Calculated properties

Q: What does DFT-PBE give for Cr$_{3}$Fe$_{5}$Ge$_{3}$ [P3m1]?
A: The formation energy per atom is -0.02 eV per atom.

Task: estimate the r2SCAN+U result for CoKO$_{2}$ [P3$_{1}$21].
Answer: maximum local magnetic moment 2.67 Bohr magnetons, μ$_{0M}$ 0.00 T and energy of the lowest non-ferromagnetic order relative to the ferromagnetic state -255 meV per magnetic atom

Q: What does DFT-r2SCAN give for O$_{2}$SSb$_{2}$ [I4/mmm]?
A: The formation energy per atom is -0.88 eV per atom.

Q: What does HSE06+D3 give for SrCaAg2Bi2 [P3m1]?
A: The theoretical direct band gap is 0.29 eV, the theoretical density is 8.13 g/cm3 and the formation energy ΔE$_{cp}$ relative to the most competing phases is 6 meV per atom.

Q: What does DFT-r2SCAN give for RbNbS2 [P63/mmc]?
A: The average volume per atom is 21.1 Å³ per atom.

Q: What does r2SCAN+U give for C$_{2}$MgMnO$_{6}$ [R$\bar{3}$]?
A: The average volume per atom is 9.8 Å³ per atom.

Task: estimate the r2SCAN+D3 result for CaF$_{2}$·4H$_{2}$O [P1].
Answer: theoretical density 1.84 g/cm3

Q: What does DFT-r2SCAN give for BiMg2AlS5 [P3m1]?
A: The net magnetic moment μ is 0.00 μB per atom.